Simulation summary

compound & system & theory & remark & distance from Ti to its nearest bonded N neighbour [Å] & largest bond length d(Ti–N) [Å] & distance from surface Ti to the bonded O atom of the adsorbate [Å] \\
\hline
bare (100) face of TiN & surface Ti atom (bonded to 5 N, and to O of the adsorbate; 0.1 Å below the adsorbate-free surface's top heavy atom; one of 2 alike) beside intact adsorbed tBuCOOH, 0.86 nm⁻² coverage & r2SCAN+rVV10 & at best metastable, as a reacted form is lower & 2.02 & 2.30 & 2.13 \\